Compound, Space group, Case, Method, Remark, Result
tetragonal Li₂TaAsO₆, "P4/m, No. 83", -, PBE, doubtful, hole conductivity effective mass (directional harmonic mean) 1.884 m0
Hf2GeO6, Immm, -, r2SCAN, doubtful, hole conductivity effective mass (directional harmonic mean) 1.000 m0
hexagonal Sn₃Si₃N₈, "P6̄, No. 174", -, PBEsol, doubtful, hole conductivity effective mass (directional harmonic mean) 1.478 m0
rhombohedral CdZnTe₂, "R3m, No. 160", "biaxially strained by -3.6% in the (0001) plane, cell otherwise fixed", WC, -, hole conductivity effective mass (directional harmonic mean) 0.159 m0
orthorhombic Pb₄Sn₂P₂O₁₃, "Imm2, No. 44", -, PBEsol, -, hole conductivity effective mass (directional harmonic mean) 0.859 m0
tetragonal Sr₃Ti₂SnO₉, "P4/mmm, No. 123", "biaxially strained by +4.5% in the (001) plane, cell otherwise fixed", PBE, doubtful, hole conductivity effective mass (directional harmonic mean) 1.312 m0
Ga2AlSbAs2, I-4m2, -, WC, doubtful: the gap is so narrow that the bands may be inverted, hole conductivity effective mass (directional harmonic mean) 0.060 m0
trigonal YInGa₂O₆, "P3̄m1, No. 164", -, PBE, -, hole conductivity effective mass (directional harmonic mean) 2.031 m0
rhombohedral InSbSe₃, "R3m, No. 160", -0.75% biaxial strain parallel to (0001), PBEsol+D3, -, hole conductivity effective mass (directional harmonic mean) 0.279 m0; strain energy E_s 0.894 meV atom⁻¹; mean in-plane stress σ_∥ (positive = tensile) -0.707 GPa
rhombohedral InAlO₃, "R3̄, No. 148", -, PBEsol, -, hole conductivity effective mass (directional harmonic mean) 2.035 m0
CaGeMoO6, P312, on the lattice of SrGeMoO6, rVV10, doubtful, hole conductivity effective mass (directional harmonic mean) 2.827 m0
orthorhombic SnGeSi₂O₈, "Immm, No. 71", under 12 GPa pressure, PBEsol, -, hole conductivity effective mass (directional harmonic mean) 1.255 m0
tetragonal Ca₂ZrTiO₆, "P4/mmm, No. 123", -, r2SCAN, -, hole conductivity effective mass (directional harmonic mean) 1.461 m0
monoclinic LuYTa₂O₈, "C2, No. 5", -, revPBE, -, hole conductivity effective mass (directional harmonic mean) 1.868 m0
PbGeO2, Cmc21, -, LDA, doubtful, hole conductivity effective mass (directional harmonic mean) 2.037 m0
orthorhombic CsScSeTe, "Pmm2, No. 25", -, PBEsol, doubtful, hole conductivity effective mass (directional harmonic mean) 0.772 m0